First-principles data

* hydroxylated (-111) surface of monoclinic ZrO$_2$ with 4.5 bridging OH groups per nm², surface Zr atom (bonded to 6 O, and to F of the adsorbate; 1.4 Å below the adsorbate-free surface's top heavy atom; one of 2 alike) beside reacted F2 (split into 2 × F (on Zr)), θ = 0.75 nm⁻²: r2SCAN+rVV10 (remark: other products may be lower) shortest bond length Zr-O 2.07 Å, longest bond length Zr-O 2.34 Å, bond length Zr-F (to the adsorbate) 2.05 Å